[LDA] ordered LaAs0.25P0.75 in Pm-3m: transverse speed of sound in a polycrystal = 2.871 km/s, elastic Debye temperature = 318.1 K
[PET-OMAD-S (machine-learned potential)] CaCd3O4 in Pm-3m: transverse speed of sound in a polycrystal = 2.861 km/s, elastic Debye temperature = 404.2 K
[PBE] KNa3F4 in Pm-3m: transverse speed of sound in a polycrystal = 3.073 km/s, elastic Debye temperature = 410.2 K
[PBEsol] In2AlPAs2 in I-4m2: transverse speed of sound in a polycrystal = 2.609 km/s, elastic Debye temperature = 294.6 K